DFT results

Crystal	Space group	System	Theory	Remark	Result
4Hc-TaSe2	P63mc	-	rev-vdW-DF2	-	N(E) within ~0.4 eV of EF 0.676 states/eV per atom
MoCoSi	P4/nmm	-	PBEsol+SOC	doubtful: it includes the strain energy of another functional's geometry	energy relative to the Pnma phase 83.09 meV/atom
RuCoSi4	R-3m, #166	external pressure of 10 GPa	r²SCAN	-	unit-cell edge length a 3.712 Å; c-axis length 39.29 Å; mass density 5.787 g/cc; avg. NN distance rNN 2.295 Å; distance from silicon to the closest atom in its first coordination shell 2.210 Å; longest Si bond length in the first coordination shell 2.634 Å
Sc2S2Te	I4/mmm, #139	-	LDA	-	calculated energy band gap 0.25 eV